Within WC, Sr2Ca2SiGe (Imma) (+3% biaxial strain in the (001) plane, other dimensions held) is found to have a theoretical smallest direct gap of 0.528 eV.

Within DFT-HSE06, Ga5Al3As8 (R3m) (+1% uniaxial strain along [11-20]) is found to have a theoretical smallest direct gap of 1.573 eV.

Al8N2AsP3Sb2 (#5) was studied in DFT-HSE06, where its theoretical smallest direct gap equals 1.547 eV and its median energy of the optical transitions equals 5.019 eV.

C2H3P (#36) (in the unit cell of C2H3As) was studied in RS-DDH+SOC, where its theoretical smallest direct gap equals 6.466 eV.

C16H8F6O6S2 (#2) (under 1.5 GPa) was studied in rVV10, where its theoretical smallest direct gap equals 1.708 eV.

Within HSE06+D3, B2S2O9 (C2) is found to have a theoretical smallest direct gap of 9.539 eV and a hole mass (harmonic mean over directions) of 2.674 m_e.

Within vdW-DF3-opt2, fcc Ar is found to have a theoretical smallest direct gap of 8.407 eV. In the lab, it shows a band gap of 14.2 eV (fcc).

KScSSe (R3m) was studied in DFT-PBEsol, where its theoretical smallest direct gap equals 2.065 eV.